Simulation summary

r²SCAN+rVV10 run on MAX-phase AlCr2C, Re_Al center, 1 in 8 (remark: doubtful) finished: density of states N(E) averaged over approximately EF ± 0.4 eV = 0.606 states/eV per atom, spin polarization around the Fermi energy = 11.01 %, total spin moment ms of the cell = 6.27 Bohr magnetons, maximum local spin moment = 1.852 Bohr magnetons
HSE06 run on Cd2Pb2SSe3 [P1], Va_Cd^0 center (next to 2 S and 2 Se), 32-atom cell finished: theoretical largest energy gap near the Fermi level = 1.166 eV, theoretical energy of the lowest unoccupied state relative to the highest occupied state = 1.166 eV
r2SCAN run on NiSrO3 [P63mc] finished: enthalpy of formation = -1.94 eV per atom
r²SCAN+SOC run on Sn4Rh3InSr2 [P-4m2], In_Sn^0 center (site 2 of 3), 30-atom cell, from the pure elements (remark: doubtful: it includes the strain energy of another functional's geometry) finished: formation energy E_f = 0.22 eV
r2SCAN run on Al2In3P4Sb (11-20) [R3m], 8.3 Å film finished: ionisation energy = 5.34 eV
r2SCAN run on post-perovskite MgGeO3 [Cmcm], Mo substituting for Ge, 1 in 6 finished: total spin moment ms of the cell = 2 Bohr magnetons
r²SCAN+rVV10 run on Mo3CrC2N2 [P3m1] (remark: doubtful: it includes the strain energy of another functional's geometry) finished: enthalpy of formation = -0.33 eV per atom
HSE06 run on HfZr2TiO8 [Imm2], (100) surface, 10.1 Å film (remark: doubtful: a label or description may not fit the structure that was computed) finished: theoretical smallest valence-to-conduction band gap at the same k-point = 3.345 eV